Calculated properties

| crystal | space group | method | E_form [eV/atom] |
|---|---|---|---|
| Sr2MgAu4Zn3 | No. 115 | r2SCAN | -0.6 |
| Mg3Pt2 | No. 164 | r2SCAN | -0.7 |
| Ba4N2IBr | No. 166 | r2SCAN+rVV10 | -1.4 |
| ScAuAl | No. 190 | r2SCAN | -0.8 |
| HfAg2Zn9 | No. 166 | r2SCAN | -0.1 |
| Rh2SnS3 | P-3m1 | r2SCAN | -0.5 |
| Mg5Ag6Al | No. 71 | r2SCAN | -0.2 |
| Ca2Rh5InP2 | No. 127 | r2SCAN | -0.9 |